First-principles data

compound & system & method & remark & principal ¹⁹F hyperfine value (smallest in size) [MHz] & principal ¹⁹F hyperfine value (middle in size) [MHz] & principal ¹⁹F hyperfine value (largest in size) [MHz] & core-polarization part of the isotropic ¹⁹F hyperfine coupling [MHz] \\
\hline
corundum (alumina) & carbon atom occupying an oxygen lattice site neighboring a fluorine atom occupying an oxygen lattice site, charge +1, spin 1, about C1 symmetry, nucleus: F with 2 Al at 1.87 to 1.97 Å, part of the defect, 2.74 Å from the atom with the most spin & DFT-HSE06 & the ground state is unsure; in a test radical the isotropic part was over 25% off the all-electron value & -3.30 & -3.96 & 12.5 & -1.45 \\